Simulation summary

crystal	symmetry	system	functional	computed band-gap energy [eV]
La2PdSi	Amm2	-	HSE06	0.00
MgCd3Hg2S6	P3m1	-	HSE06	1.34
SiSTe	R-3m	(0001) plane strained biaxially by -1.5%	optB86b-vdW	0.00
CsCu2BiCl6	R-3	0.5 GPa	DD-RSH-CAM	5.53
MgCd2Se2Te	Imm2	-	PBE0	2.64
Ti3NbCN3	Pmm2	constrained to the Ti3VCN3 lattice	r2SCAN	0.00
Hg3Se2Te	C2	-	PBEsol	0.42
MgAu2O4	I41/a	-	HSE06	2.95